PbCd3Se2Te2 (Amm2); r²SCAN; reciprocal of the direction-averaged inverse hole effective mass: 0.687 m_0
rhombohedral CsBaF3 (R3c); TASK (remark: doubtful); reciprocal of the direction-averaged inverse hole effective mass: 2.034 m_0
tetragonal AuInS2 (P4_2/m); MN15-L; reciprocal of the direction-averaged inverse hole effective mass: 1.003 m_0
monoclinic K3ScBr6 (C2/m); r²SCAN (remark: doubtful); reciprocal of the direction-averaged inverse hole effective mass: 5.205 m_0